crystal & symmetry & method & remark & result \\
\hline
MgNiO9Ti3Zn & P3 & r²SCAN+U & without scattering by spins & lattice thermal conductivity along the a axis at 300 K from the Boltzmann transport equation with r2SCAN+U 5.53 W/(m K); r2SCAN+U phonon thermal conductivity in the b direction at 300 K from the Boltzmann transport equation 5.53 W/(m K); κ_L along c at 300 K (r2SCAN+U, phonon BTE) 6.33 W/(m K); largest principal value of the r2SCAN+U BTE lattice thermal conductivity tensor at 300 K 6.33 W/(m K); average κ_L at 300 K without isotope scattering (r2SCAN+U, phonon BTE) 5.84 W/(m K) \\
elpasolite F6InK2Li & - & DD-r²SCANH with spin-orbit coupling & - & DD-r2SCANH minimum direct gap minus fundamental gap 0.00 eV \\